First-principles data

At the r²SCAN+U+rVV10 level, InCrF6 (space group C2/m) shows a theoretical E$_g$ (direct) of 3.61 eV.